Computed values

Crystal; Space group; Case; Functional; Result
Hf2BiNaO6; R3; -; HSE06; calculated VBM–CBM gap 4.30 eV
ZrLuH3; R-3m; -; r2SCAN; magnetic moment per atom 0.00 Bohr magnetons per atom
NbTaCuSe4; P2/m; -; r2SCAN+rVV10; "ρ 8.05 g/cc; energy relative to the most stable decomposition products 39 meV/atom; energy of cohesion 5.10 eV/atom; density of states at the Fermi energy 0.43 per eV per atom"
IrFe3O6; Pc; -; r2SCAN; enthalpy of formation -1.40 eV/atom
CdI2-type iron(II) iodide; -; double counting: following, kelvin: 600; PBEsol+DMFT at 600 K; relative spectral weight of the magnetic ions at the poorer edge of that gap 86 %
LiNaGeO3; Cc; -; PBE; mean atomic volume 12.7 Å3/atom
BeSrGe2S6; I4/mcm; -; r2SCAN; enthalpy of formation -1.00 eV/atom
Be3Sc2C3; P63/mmc; -; r2SCAN+rVV10; magnetic moment per atom 0.00 Bohr magnetons per atom